Computed values

## Ti$_4$Si$_3$Pd (space group P4/mmm, #123)
optB88-vdW results
remark: doubtful: it includes the strain energy of another functional's geometry
ΔH$_f$: -0.53 eV atom⁻¹

## CsZnInBr$_2$Cl$_4$ (space group C2, #5)
PET-OMAD-S (machine-learned potential) results
ΔH$_f$: -1.31 eV atom⁻¹

## Ba$_2$Cu$_3$O$_5$ (space group Cmmm, #65)
DFT (LDA) results
ΔH$_f$: -1.75 eV atom⁻¹

## BeZnPb$_2$P$_2$As$_2$ (space group P1, #1)
DFT-PBEsol results
ΔH$_f$: 0.01 eV atom⁻¹

## Co$_2$NiSn$_3$ (space group C2/m, #12)
BEEF-vdW results
ΔH$_f$: 0.10 eV atom⁻¹

## RaInO$_6$I (space group P312, #149)
DFT (LDA) results
ΔH$_f$: -1.77 eV atom⁻¹

## Ta$_2$Nb$_3$VC$_6$ (space group P3m1, #156)
MACE-MPA-0 (machine-learned potential) results
ΔH$_f$: -0.54 eV atom⁻¹

## RbTcF$_6$ (space group Fm-3m, #225)
AM05 results
ΔH$_f$: -2.34 eV atom⁻¹

## TiTa$_2$Mo$_3$ (space group Cmm2, #35)
WC results
ΔH$_f$: -0.04 eV atom⁻¹

## CaPd$_2$GeSi (space group I4mm, #107)
DFT (LDA) results
ΔH$_f$: -0.83 eV atom⁻¹

## MgCd3Te2SSe (space group Pm)
optB88-vdW results
remark: doubtful: it includes the strain energy of another functional's geometry
ΔH$_f$: -0.69 eV atom⁻¹

## CsAg2Cl3 (space group Immm)
SevenNet-l3i5 (machine-learned potential) results
ΔH$_f$: -1.01 eV atom⁻¹

## Nb2Au (space group I4/mcm)
PET-OMat-S (machine-learned potential) results
ΔH$_f$: 0.11 eV atom⁻¹

## Hf$_2$TiS$_5$Se (space group Cm, #8)
DFT (LDA) results
remark: doubtful: it includes the strain energy of another functional's geometry
ΔH$_f$: -1.54 eV atom⁻¹

## rhombohedral PrNiO$_3$
MS1 results
remark: doubtful: it includes the strain energy of another functional's geometry
ΔH$_f$: -2.41 eV atom⁻¹

## HfZr$_2$TaN$_4$ (space group P3m1, #156)
PET-OMat-S (machine-learned potential) results
ΔH$_f$: -1.60 eV atom⁻¹

## NaMg$_2$InSeS$_3$ (space group Cm, #8)
r2SCAN+D3(BJ) results
remark: doubtful: it includes the strain energy of another functional's geometry
ΔH$_f$: -1.36 eV atom⁻¹

## Pb$_2$SnCdSe$_4$ (space group Pm, #6)
MACE-MPA-0 (machine-learned potential) results
ΔH$_f$: -0.44 eV atom⁻¹

## MgAlInS$_4$ (space group P222, #16)
DFT-r2SCAN results
ΔH$_f$: -1.22 eV atom⁻¹

## Ba$_4$Te$_3$O (space group Pm-3m, #221)
DFT-PBEsol results
ΔH$_f$: -1.68 eV atom⁻¹

## Al$_4$SbP$_3$ (space group Amm2, #38)
DFT-r2SCAN results
ΔH$_f$: -0.55 eV atom⁻¹

## Zr$_2$Pd$_2$AlSb (space group I-42d, #122)
DFT-PBEsol results
ΔH$_f$: -0.79 eV atom⁻¹

## SrSnC (space group P4/nmm, #129)
DFT-HSE06 results
ΔH$_f$: 0.42 eV atom⁻¹

## HgSnBiSb (space group I2$_1$2$_1$2$_1$, #24)
OFR2 results
ΔH$_f$: 0.08 eV atom⁻¹

## Pt$_3$Te$_2$Se$_4$ (space group Cm, #8)
DFT (LDA) results
remark: doubtful: it includes the strain energy of another functional's geometry
ΔH$_f$: -0.40 eV atom⁻¹

## SrH$_2$CdO$_2$Cl$_2$ (space group P3m1, #156)
DFT-PBEsol results
ΔH$_f$: -1.65 eV atom⁻¹

## TaMoRhPt (space group Pmmm)
rev-vdW-DF2 results
ΔH$_f$: -0.49 eV atom⁻¹

## Cd$_2$HgZn$_2$Se$_5$ (space group R3m, #160)
GAM results
ΔH$_f$: -0.42 eV atom⁻¹

## ZnNi$_2$Ga (space group P4/mmm, #123)
DFT-HSE06 results
ΔH$_f$: -0.36 eV atom⁻¹

## AlInNb$_2$O$_8$ (space group P2, #3)
SevenNet-l3i5+D3(BJ) (machine-learned potential) results
ΔH$_f$: -2.46 eV atom⁻¹

## δ-Pd$_2$Al$_3$ (space group P-3m1, #164)
AM05 results
ΔH$_f$: -0.77 eV atom⁻¹

## CuAu$_3$Sn$_4$Sb$_4$ (space group P-43m, #215)
SevenNet-0 (machine-learned potential) results
ΔH$_f$: -0.05 eV atom⁻¹